First-principles data

When the recoil ejection of N from the surface of bare tetragonal W2N(001), of the β-Mo2N type (kick along the outward normal to the N atom, which has 5 N-W bonds to the surface and is outermost, 1.46 nm² cell at 0 K, one trajectory after a recoil of 8.519 eV) is calculated with r2SCAN molecular dynamics, the local moment μ_N (within atomic spheres, t = 5.07 fs) is 0.00 Bohr magnetons, the local moment μ_N (within atomic spheres, t = 10.66 fs) is 0.00 Bohr magnetons, the local moment μ_N (within atomic spheres, t = 16.23 fs) is 0.00 Bohr magnetons, the local moment μ_N (within atomic spheres, t = 25.42 fs) is 1.30 Bohr magnetons, the local moment μ_N (within atomic spheres, t = 39.46 fs) is 1.68 Bohr magnetons and the local moment μ_N (within atomic spheres, t = 59.11 fs) is 1.83 Bohr magnetons.